Simulation summary

Within RPBE on rescaled r²SCAN geometries, a phosphorus interstitial defect (P_i) in Ir (#225) (most stable site, P next to 6 Ir, P taken from P2 gas) (remark: not checked against measurements; the small cell strains the interstitial, raising its energy) is found to have an energy of solution ΔE_sol (ZPE not included) of 2.36 eV and a ZPE-corrected solution energy (ZPE from r2SCAN) of 2.43 eV.
A fluorine interstitial defect (F_i) in TiSi (titanium silicide) (#62) (most stable site, F next to 4 Ti and 4 Si, F taken from HF with release of H2) was studied in r²SCAN+rVV10 on rescaled r²SCAN geometries (remark: not checked against measurements), where its energy of solution ΔE_sol (ZPE not included) equals 2.17 eV and its ZPE-corrected solution energy (ZPE from r2SCAN) equals 2.12 eV.
Within HSE06 on r²SCAN geometries, an extra Mo atom in amorphous SiO2 (charge +3, Fermi level at mid-gap, mean over cells' lowest sites) (remark: not checked against measurements; a learned potential made the glass) is found to have a dissolution energy with respect to a free Mo atom of 1.97 eV.
Substitutional silver (Ag_Ta) in Ta (#229) was studied in PBEsol on r²SCAN geometries (remark: not checked against measurements), where its E_sol(Ag) vs. bulk Ag equals 0.70 eV.
Within PBE0-D3(BJ) on r²SCAN+rVV10 geometries, one Kr atom in Si3N4 in non-crystalline form (at one cell's lowest site, centred 2.24 Å from the nearest atom of the undisturbed glass, closest contact Kr to N 2.58 Å) (remark: not checked against measurements; a learned potential made the glass) is found to have an insertion energy (from the gas phase, negative when bound) of 3.23 eV.
One N atom captured by the Al monovacancy in Al-Sc compound Al3Sc (#221) (N next to 3 Al and 2 Sc, including the vacancy's formation, N taken from N2 gas, removed Al referred to the pure element) was studied in PBEsol on rescaled r²SCAN geometries (remark: not checked against measurements), where its energy of solution ΔE_sol (ZPE not included) equals 0.25 eV and its ZPE-corrected solution energy (ZPE from r2SCAN) equals 0.27 eV.
One F atom captured by the Al monovacancy in Au-Al compound AuAl2 (#225) (F next to 1 Al, including the vacancy's formation, F taken from HF with release of H2, removed Al referred to the pure element) was studied in RPBE on rescaled r²SCAN geometries (remark: not checked against measurements; it has a very soft mode at the vacancy, so its vibrations are rough), where its ZPE-corrected solution energy (ZPE from r2SCAN) equals 1.82 eV.
interstitial Ag in amorphous TaC (relaxed from the largest voids, mean over sites) was studied in RPBE on r²SCAN geometries (remark: not checked against measurements; a learned potential made the glass; the glass settled further at some sites), where its insertion energy relative to bulk Ag equals 1.05 eV.
One Xe atom in SiO2 (amorphous, low density) (at one cell's lowest site, centred 3.6 Å from the nearest atom of the undisturbed glass, closest contact Xe to O 3.62 Å) was studied in PBE0-D3(BJ) on r²SCAN+rVV10 geometries (remark: not checked against measurements; the glass is a bond-switching model), where its insertion energy (from the gas phase, negative when bound) equals -0.39 eV.
Within PBEsol on r²SCAN geometries, ruthenium at the carbon position (Ru_C) in TaC (tantalum carbide) (#225) (remark: not checked against measurements) is found to have a defect formation energy of dissolved Ru, carbon chemical potential from diamond, Ru from its bulk of 5.57 eV.
Within r²SCAN+rVV10 on r²SCAN geometries, an interstitial In atom in Si-rich hydrogenated amorphous silicon nitride (a-SiN:H) containing 13 at.% H (charge +1, Fermi level at mid-gap, mean over cells' lowest sites) (remark: not checked against measurements; the glass is a bond-switching model) is found to have an insertion energy relative to bulk In of 1.02 eV and a dissolution energy with respect to a free In atom of -1.62 eV.
Within r²SCAN on r²SCAN+rVV10 geometries, one HCl molecule in amorphous organosilicate dielectric (SiCOH) with a CH2 bridge fraction of 0.25 (model composition Si32C16O48H32) (at one cell's lowest site, centred 2.61 Å from the nearest atom of the undisturbed glass, closest contact H to O 2.00 Å) (remark: not checked against measurements; the glass is a bond-switching model) is found to have an insertion energy (from the gas phase, negative when bound) of -0.22 eV.
Within DD-PBE0 on r²SCAN geometries, an extra Mg atom in porous OSG (SiCOH) with CH3:Si = 2:3 (charge +2, Fermi level at mid-gap, mean over cells' lowest sites) (remark: not checked against measurements; the glass is a bond-switching model) is found to have a dissolution energy with respect to a free Mg atom of -2.39 eV.
Within PBE0-D3(BJ) on r²SCAN+rVV10 geometries, one triplet O2 molecule in a-SiBCN (8 at.% H, Si28B24N54C8H10 supercell) (at one cell's lowest site, centred 2.66 Å from the nearest atom of the undisturbed glass, closest contact O to H 2.27 Å) (remark: not checked against measurements; the glass is a bond-switching model; the search can miss sites where the gas takes an electron or reacts; another electronic state may be lower; a lower site may be missing) is found to have an insertion energy (from the gas phase, negative when bound) of -0.10 eV.
Within r²SCAN+rVV10, one H2 molecule in a-SiO_x with x = 1.5 (simulation cell: Si44O66) (at one cell's lowest site, centred 3.05 Å from the nearest atom of the undisturbed glass, closest contact H to O 2.89 Å) (remark: not checked against measurements; the glass is a bond-switching model) is found to have an insertion energy (from the gas phase, negative when bound) of -0.14 eV and a zero-point energy (ZPE) contribution to the energy of solution of 0.05 eV.
Within optB86b-vdW on r²SCAN geometries, substitutional hafnium (Hf_Rh) in Rh (#225) (remark: not checked against measurements) is found to have an E_sol(Hf) vs. bulk Hf of -2.44 eV.
Within r²SCAN+rVV10 on rescaled r²SCAN geometries, the bound vacancy–oxygen pair in Pt (#225) (O next to 3 Pt, including the vacancy's formation, O taken from O2 gas) (remark: not checked against measurements; run without spin, though r2SCAN would give the crystal moments) is found to have an energy of solution ΔE_sol (ZPE not included) of 1.11 eV and a ZPE-corrected solution energy (ZPE from r2SCAN) of 1.14 eV.
Within DD-PBE0 on r²SCAN geometries, interstitial Pb in amorphous SiO2 (charge +1, Fermi level at mid-gap, mean over cells' lowest sites) (remark: not checked against measurements; a learned potential made the glass) is found to have a dissolution energy with respect to a free Pb atom of -1.50 eV.
One Cl2 molecule in p-OSG (SiCOH) with 2 CH3 per 3 Si (cell composition Si27C18O45H54) (at one cell's lowest site, centred 3.02 Å from the nearest atom of the undisturbed glass, closest contact Cl to O 2.69 Å) was studied in rev-vdW-DF2 on r²SCAN+rVV10 geometries (remark: not checked against measurements; the glass is a bond-switching model; for the intact gas, which may also react with the glass), where its insertion energy (from the gas phase, negative when bound) equals -0.45 eV.
In on Ti's site in TiAl3 (I4/mmm) (rich limits set by the pure elements or spontaneous vacancies, ignoring other compounds) was studied in r2SCAN (remark: not checked against measurements), where its In impurity formation energy in the Ti-rich limit, referenced to bulk In equals 3.21 eV and its In impurity formation energy in the Al-rich limit, referenced to bulk In equals 1.46 eV.
Within DD-PBE0 on r²SCAN geometries, an extra Zn atom in amorphous SiO2 of low density (charge +1, Fermi level at mid-gap, mean over cells' lowest sites) (remark: not checked against measurements; the glass is a bond-switching model) is found to have a dissolution energy with respect to a free Zn atom of 0.19 eV.
Within optB86b-vdW on r²SCAN geometries, nickel at the nitrogen position (Ni_N) in Ta4N3 (tantalum nitride) (#139) (an ordered alloy, the lowest of the inequivalent sites, rich limits set by the pure elements or spontaneous vacancies, ignoring other compounds) (remark: not checked against measurements) is found to have a Ni impurity formation energy in the Ta-rich limit, referenced to bulk Ni of 2.61 eV and a Ni impurity formation energy in the N-rich limit, referenced to bulk Ni of 3.67 eV.
Interstitial W in TaN (P-6m2) was studied in optB86b-vdW on r²SCAN geometries (remark: not checked against measurements), where its E_sol(W) vs. bulk W equals 14.07 eV.
Within DD-PBE0 on r²SCAN geometries, an extra Co atom in hydrogenated amorphous silicon carbide (SiC:H) with 42% H (charge +2, Fermi level at mid-gap, mean over cells' lowest sites) (remark: not checked against measurements; the glass is a bond-switching model; charge or spin leaves the guest in some cells) is found to have a dissolution energy with respect to a free Co atom of 0.45 eV.
Within DD-PBE0 on r²SCAN geometries, an extra Cu atom in hydrogenated amorphous silicon carbide (SiC:H) with 42% H (charge +1, Fermi level at mid-gap, mean over cells' lowest sites) (remark: not checked against measurements; the glass is a bond-switching model) is found to have a dissolution energy with respect to a free Cu atom of -0.89 eV.
Within PBEsol on r²SCAN geometries, interstitial Ga in amorphous Si2N2O (charge +3, Fermi level at mid-gap, mean over cells' lowest sites) (remark: not checked against measurements; a learned potential made the glass; the guest binds to a flaw of the glass in some cells) is found to have an insertion energy relative to bulk Ga of 4.53 eV and a dissolution energy with respect to a free Ga atom of 1.46 eV.
interstitial Sc in amorphous InGaZnO4 (charge +3, Fermi level at mid-gap, mean over cells' lowest sites) was studied in r²SCAN+rVV10 on r²SCAN geometries (remark: not checked against measurements; a learned potential made the glass), where its insertion energy relative to bulk Sc equals -8.13 eV and its dissolution energy with respect to a free Sc atom equals -12.32 eV.
Within r²SCAN on r²SCAN+rVV10 geometries, one HF molecule in hydrogenated amorphous carbon with 36 atomic percent hydrogen (simulated as C96H54) (at one cell's lowest site, centred 2.6 Å from the nearest atom of the undisturbed glass, closest contact H to C 1.90 Å) (remark: not checked against measurements; the glass is a bond-switching model) is found to have an insertion energy (from the gas phase, negative when bound) of -0.47 eV.
interstitial Ru in amorphous La2Si2O7 (charge +3, Fermi level at mid-gap, mean over cells' lowest sites) was studied in DD-PBE0 on r²SCAN geometries (remark: not checked against measurements; a learned potential made the glass; the glass settled further in some cells), where its dissolution energy with respect to a free Ru atom equals -2.59 eV.
One P atom captured by the Ir monovacancy in Ir-Al compound IrAl (#221) (P next to 8 Al and 6 Ir, including the vacancy's formation, P taken from PH3 with release of H2, removed Ir referred to the pure element) was studied in r²SCAN+rVV10 on rescaled r²SCAN geometries (remark: not checked against measurements; the real crystal is probably full of vacancies, unlike this ideal one), where its energy of solution ΔE_sol (ZPE not included) equals 3.56 eV and its ZPE-corrected solution energy (ZPE from r2SCAN) equals 3.36 eV.
Within r2SCAN, an extra Sn atom in amorphous Cu50Ta50 (relaxed from the largest voids, mean over sites) (remark: not checked against measurements; a learned potential made the glass) is found to have an insertion energy relative to bulk Sn of 0.53 eV.
Within RPBE on r²SCAN geometries, aluminum at the hafnium position (Al_Hf) in HfN (hafnium nitride) (#225) (remark: not checked against measurements) is found to have a dissolution energy of Al with elemental bulk Al and Hf as reference states of 1.99 eV.